{"formula": "C₁₆H₁₄S₂", "sg": "P1̄", "xc": "r²SCAN+rVV10 shifted to the HSE06 gap", "refractive index at long wavelengths": 1.81, "electronic permittivity": 3.27, "refractive index at 589 nm": 1.84, "birefringence at long wavelengths": 0.109, "birefringence at 589 nm": 0.123, "Abbe number": 41}
{"formula": "tin(II) tetrafluoroborate", "sg": "C2/m", "xc": "r²SCAN+rVV10 shifted to the HSE06 gap", "refractive index at long wavelengths": 1.56, "electronic permittivity": 2.43, "refractive index at 589 nm": 1.57, "birefringence at long wavelengths": 0.023, "birefringence at 589 nm": 0.024, "Abbe number": 47}
{"formula": "RbAgBrF", "sg": "P6̄m2", "xc": "r²SCAN+rVV10 shifted to the HSE06 gap", "refractive index at long wavelengths": 1.81, "electronic permittivity": 3.27, "refractive index at 589 nm": 1.85, "birefringence at long wavelengths": 0.128, "birefringence at 589 nm": 0.149, "Abbe number": 23}
{"formula": "Ca2MgSn3Te6", "sg": "C2/m", "xc": "r²SCAN+rVV10 shifted to the HSE06 gap", "refractive index at long wavelengths": 3.50, "electronic permittivity": 12.3, "refractive index at 589 nm": 4.57, "birefringence at long wavelengths": 0.066, "birefringence at 589 nm": 0.337, "onset of direct absorption at 1 per μm [eV]": 1.57}